Computed values

Ti2MoAu (space group Fm-3m), (110) surface, 11.1 Å film / HISS / work function: 4.65 eV
PtPd2Ge4 (space group R-3m, No. 166), (11-20) face, 5.9-Å-thick slab / DFT-r2SCAN / work function: 4.71 eV
Rh2In2Sn (space group P4/mbm, No. 127), (100) face, 10.6-Å-thick slab / rev-vdW-DF2 / work function: 4.58 eV
TaSnS4 (space group P21/m, No. 11), freestanding sheet, 1-layer / MVS / work function: 5.78 eV
Ti2NbAl5 (space group I4/mmm), (100) surface, 5.9 Å film / DFT-HSE06 / work function: 4.43 eV
Y2Pt2In3 (space group C2/m, No. 12), (001) face, 13.6-Å-thick slab / DFT-HSE06 / work function: 3.97 eV
ScHf3Te8 (space group C2/m), sheet, 2 layers / r²SCAN+D3(BJ) (remark: doubtful) / work function: 5.52 eV
Sc5Sb4S (space group I4/mmm, No. 139), (110) face, 8.6-Å-thick slab / DFT-HSE06 / work function: 3.82 eV
GdCd2 (space group P6/mmm, No. 191), (11-20) face, 9.8-Å-thick slab / DFT-r2SCAN / work function: 3.90 eV
TiPdNiAu, thin (100)-oriented layer, ≈8 Å thick, Au → Cd substitution at the outermost Au sites / DFT (LDA) / work function: 4.57 eV
Ba2SnBi2 (space group Immm, No. 71), (001) face, 10.2-Å-thick slab / DFT-PBEsol / work function: 1.50 eV
HfRu2Si2 (space group I4/mmm, No. 139), (100) face, 8.1-Å-thick slab / DFT-HSE06 / work function: 4.86 eV